DFT results

Sr2IrNiO6 [I4/m] by hybrid DFT (HSE06) → E_f -1.80 eV atom⁻¹
AgNbMoAl [P4mm] by hybrid DFT (HSE06) → E_f 0.13 eV atom⁻¹